Computed values

When the 2D heterostructure Mo0.75W0.25Se2/MoTe2 is calculated with r²SCAN+rVV10 with HSE06 band edges (remark: this method failed a lab check: barrier for holes), the hole barrier from the lower sheet into the upper is 0.437 eV. When the 2D heterostructure WTe2/MoSSe is calculated with r²SCAN+rVV10 with HSE06 band edges (remark: this method failed a lab check: barrier for holes), the hole barrier from the lower sheet into the upper is -0.852 eV. We ran r²SCAN+rVV10 with HSE06 band edges on ZrSeS on PdSe2 (remark: this method failed a lab check: barrier for holes) and found that its hole barrier from the lower sheet into the upper is 0.204 eV. When the 2D heterostructure TeO2/In2Se3-oct is calculated with r²SCAN+rVV10 with HSE06 band edges (remark: this method failed a lab check: barrier for holes), the hole barrier from the lower sheet into the upper is -0.287 eV.